DFT results

compound & symmetry & case & theory & remark & median free path of the heat carriers [nm] & median vg of heat-carrying phonons [km s⁻¹] & κ-weighted median phonon relaxation time [ps] \\
\hline
Ba₁₂FeSi₃S₂₀ & Pm, No. 6 & temp. 300 K & r2SCAN+rVV10 & - & 34 & 2.2 & 14 \\
Zn₂Al₂S₅ & P2₁, No. 4 & temp. 300 K & DFT (r2SCAN) & - & 210 & 2.8 & 60 \\
delafossite CuAlO2 & R-3m & at 300 K & DFT (r2SCAN) & - & 84 & 5.1 & 15 \\
iron mononitride (FeN) & F4̄3m, No. 216 & temp. 300 K & DFT (r2SCAN) & These force constants put the top of the spectrum at 581 cm⁻¹, where frozen waves give 616, so the fit is doubtful & 490 & 3.6 & 130 \\
Ba₂ZnSi₂S₇ & C2/c, No. 15 & temp. 300 K & r2SCAN+rVV10 & - & 61 & 2.3 & 24 \\
HgAl₂S₄ & I4̄, No. 82 & temp. 300 K & DFT (r2SCAN) & - & 68 & 2.0 & 36 \\
β-lithium ferrophosphate & - & temp. 600 K & r2SCAN+U & - & 8.6 & 3.5 & 2.3 \\
Sr₂ScGaS₅ & Cmc2₁, No. 36 & temp. 300 K & DFT (r2SCAN) & - & 22 & 2.5 & 9.0 \\